Within WC, orthorhombic GaNiCo2Y4 (Pmm2, #25) (remark: doubtful: it includes the strain energy of another functional's geometry) is found to have a ΔE_mix vs. Pmm2 Y4Co3Ga and Pmm2 Y4Ni3Ga of 1.586 meV atom⁻¹.